DFT results

Task: estimate the r²SCAN result for ordered Zr₀.₂₅Ti₀.₇₅Se₂ (P4̄m2).
Answer: calculated density 4.954 g/cc, average nearest-neighbor distance 2.529 Å, unit-cell parameter a 5.163 Å, lattice constant c 10.90 Å and average Se-site bond length (3 nearest neighbors) 2.577 Å

When K0.5Bi0.5TiO3 (alloy, tetragonal, P4mm) is measured, the density is 5.77 g/cm³ (ceramic, 298 K, X-ray density, powder XRD Rietveld).
Task: estimate the PBEsol result for KBiTi₂O₆ (P4/mmm).
Answer: calculated density 6.208 g/cc, average nearest-neighbor distance 2.091 Å, unit-cell parameter a 3.895 Å, lattice constant c 7.753 Å and average Ti-site bond length (6 nearest neighbors) 1.951 Å

Task: estimate the PBEsol result for Be₃Cd₂Zn₂Te₇ (R3m).
Answer: calculated density 5.593 g/cc, average nearest-neighbor distance 2.531 Å, unit-cell parameter a 4.222 Å, lattice constant c 73.61 Å and mean radius of the first coordination shell around the tellurium site 2.571 Å

Experiment gives BiTaO4 (phase not stated) a density of 9.149 g/cm³ (from XRD lattice parameters).
Task: estimate the PBEsol result for bismuth tantalate (BiTaO₄) (Cmmm).
Answer: calculated density 8.909 g/cc, average nearest-neighbor distance 2.041 Å, unit-cell parameter a 7.198 Å, b-axis length 7.306 Å, lattice constant c 3.218 Å and average Ta-site bond length (6 nearest neighbors) 2.014 Å